First-principles data

Crystal; Space group; Case; Method; Remark; Result
a-GaZnO (Ga:Zn = 1:1); -; "Ga atom (bonded to 4 O; 3.97 Å from the defect) at interstitial H (charge -1; as a hydroxyl; nearest metals Ga at 2.5 Å, Zn at 2.6 Å, Zn at 2.7 Å, Ga at 2.7 Å and Ga at 3.6 Å)"; HSE06 on r²SCAN geometries; "such values missed their lab check; a learned potential made the glass; metals trap two of the electrons; includes a lasting rearrangement of the glass"; ⁷¹Ga quadrupole coupling C_Q (eQV_zz/h) -8.8 MHz
isolated slab with 10 metal-atom layers built from bulk ferroelectric Pca21 Hf0.5Zr0.5O2 in the (111) orientation; -; polar axis along c, alternating Hf and Zr planes, 4 H2O adsorbed on each surface and 1 H⁺ transferred from the positive to the negative surface per 45 Å² cell; r²SCAN+rVV10; not checked against measurements; "surface stress σs parallel to the 7.14 Å side of the cell (+ tensile, − compressive) 1.70 N/m; τ⊥ (surface stress normal to the 7.14 Å cell edge, tension positive) 0.92 N/m; absolute in-plane shear surface stress parallel to the 7.14 Å cell edge 0.09 N/m"
Al7GaN8; Cm; magnesium interstitial defect (Mg_i), alloy with an ordered atomic arrangement; r²SCAN with HSE06 band edges; "a lower state may be missing; the carriers may be the host's own; a further charge may be stable"; "most positive stable charge state 2 e; lowest stable net charge 0.00 e"
Br-substituted bixbyite Y2O3(111) (initially bare, 3.1 O nm⁻² replaced, 2 Br for each); -; reaction O(surface) + 2 HBr(g) → 2 Br(surface) + H2O(g), 1.94 nm² supercell; RPA@PBEsol//r²SCAN+rVV10; "not checked against measurements; a rebuilt layer, which a real surface needn't reach"; mean ΔE_rxn from zero up to this coverage -3.08 eV
cobalt disilicide; Fm-3m; random distribution of interstitial carbon, c = 2.9/100 per lattice site, initialized at the position found in a DFT site search; PBEsol; the interstitials may not be on their most stable site; "change in energy per interstitial if begun instead on the site that a learned potential chose 0.07 eV; per-interstitial energy change on starting instead near Co sites, with the Co atoms moved between the sites -0.19 eV"
polar o-Hf0.5Zr0.5O2 with 6.25% of the cations replaced by Ca and 3.12% of the O sites left vacant as compensation; -; (111) thin film, 0% epitaxial strain, one Hf15Zr15Ca2O62 SQS supercell, lowest unconstrained path found for ferroelectric switching of 32 f.u.; r²SCAN; not checked against measurements; activation barrier for ferroelectric switching 33.1 meV per formula unit
bixbyite indium oxide; -; aluminum–molybdenum complex (Al_In–Mo_In), charge +1, spin 1, on the In site with 6 O at a mean 2.18 Å and the In site with 6 O at a mean 2.19 Å, about C1 symmetry, nucleus: In with 6 O at 2.16 to 2.28 Å, 3.38 Å from the atom with the most spin; r²SCAN on HSE06 geometries; -; "¹¹⁵In nuclear quadrupole coupling constant 170 MHz; ∫(ρ↑ − ρ↓) dV over the atom's Voronoi cell 0.013 electrons"
transition state of the gas-phase ligand exchange MoCp2Cl2 + SiH3N(CH3)2 → Mo(N(CH3)2)Cp2Cl + SiH3Cl; -; singlet channel, step 1 out of 2; ωB97X-D3(BJ); -; "r(Mo–Cl) of the scissile bond 3.22 Å; Mayer bond index of the Mo-Cl bond that the reaction cleaves 0.29; r(Si–N) of the scissile bond 1.78 Å; Mayer bond index of the Si-N bond that the reaction cleaves 0.91; r(Mo–N) for the bond made in the reaction 3.24 Å; Mayer bond order of the Mo–N bond formed in the reaction 0.13"